DFT results

1. O at the Σ9 (111)/(-1-15)[1-10] asymmetric tilt grain boundary in fcc Cu, one solute atom per 1.00 nm²: r2SCAN (remark: only its sign was checked against measurements) Rice-Wang change in the work of separation per solute atom (negative if embrittling) (solute at its most stable site on either fracture surface) -1.49 eV, change in the work of separation per area (solute at its most stable site on either fracture surface) -0.24 J/m²
2. La in place of Hf paired with a vacancy of O at the 180° domain wall on (010) in polar orthorhombic (Pca21) HfO2, with the tetragonal pattern reversed and the polar layers in register, which is locally Pbca, charge +1, defect at (0, 0, 0) and (0.25, -0.25, -0.25) of the non-polar parent's cell, 3-fold O site, one defect per 53 Å² of wall, wall moving with oxygen crossing the cation plane: LDA on r²SCAN+rVV10 geometries (remark: not checked against measurements) barrier for the same area of wall without the defect 0.840 eV
3. dried a-SiO2 substrate with strained Si exposed at the surface and free OH at 1.4 groups/nm², reaction aniline → NHPh* + H* (by N-H scission, opening one of the surface's Si-O bonds), 1.45 nm² supercell: rev-vdW-DF2//r²SCAN+rVV10 (remark: not checked against measurements; one patch of a glass that a learned potential made; the slab has a lower form) reaction energy (from the separated reactants to the adsorbed products) -1.82 eV
4. Ru(cymene)(tmm) adsorbed on Ru(0001) precovered with 10.1 H per nm², 1.59 nm² cell, cymene: p-cymene, tmm: trimethylenemethane: RPBE//rev-vdW-DF2 (remark: the same calculation in rev-vdW-DF2 missed its lab check on clean surfaces; the search may have missed a lower arrangement of the layer) adsorption energy (negative if bound) 1.52 eV, change in adsorption energy from the clean surface (positive if weaker) 0.48 eV
5. gas-phase ion-pair dissociation e⁻ + SiCl2(C2H4) → SiCl(C2H4)⁺ (rearranged) + Cl⁻ + e⁻: B2GP-PLYP-D3(BJ)//ωB97X-D3(BJ) (remark: not checked against measurements) thermochemical threshold energy at 0 K 8.13 eV
6. perovskite AlTi3N, relaxed using the r2SCAN functional: r2SCAN (remark: the lattice has imaginary phonons at 295 K in one or more functionals) ballistic conductance per area (across the (001) plane) 0.366 ×10¹⁵ S/m², ballistic conductance per area (across the (110) plane) 0.356 ×10¹⁵ S/m², ballistic conductance per area (across the (111) plane) 0.361 ×10¹⁵ S/m²
7. bare RuAl (110) substrate, surface Ru atom (bonded to 6 Al and 4 Ru, and to 2 F of the adsorbate; 0.1 Å above the adsorbate-free surface's top heavy atom) beside reacted hexafluorobutadiene (split into 3 × F (on Al and Ru) and C4F3 (on Al and Ru)), surface concentration Γ = 1.00 nm⁻²: r²SCAN on r²SCAN+rVV10 geometries (remark: other products may be lower) Bader charge of Ru (ground state) -0.94 e, Bader charge of Ru (with the core hole, counting its charge) -0.88 e
8. thermal ALD of IrAl on Al/Ir-terminated IrAl(110) from IrF6, then Al(CH3)3, doses: 10 Pa for 2 s then 100 Pa for 10 s, with 5 s purges: a mean-field microkinetic model on optB88-vdW//rev-vdW-DF2 (worse than guessing on published processes) (remark: this model missed its lab check; saturation is unsure, as dense layers rebuild the surface; no growth of IrAl, with solid C favoured; that may be false, as this functional puts deposition too far uphill) net Al growth per cycle (100 °C) 0.00 atoms/nm², net Ir growth per cycle (100 °C) 0.00 atoms/nm²